{"compound": "Si", "system": "interstitial niobium, charge +2, spin 3/2, about Td symmetry", "method": "PBEsol on HSE06 geometries", "remark": "sensitive to the k-mesh", "integrated spin density summed over all Nb sites [electrons]": 0.54, "integrated spin density summed over all Si sites [electrons]": 2.46}